DFT results

With DFT-PBEsol, we obtain for Cd2I3Cl3 (space group C2) a mean separation ⟨d⟩ between iodine and its 2 closest neighbors of 2.691 angstrom and a mean separation ⟨d⟩ between chlorine and its 2 closest neighbors of 2.523 angstrom.

Calculations on Br4I3Cl (space group Imm2) with rVV10 yield a mean separation ⟨d⟩ between iodine and its 2 closest neighbors of 2.770 angstrom.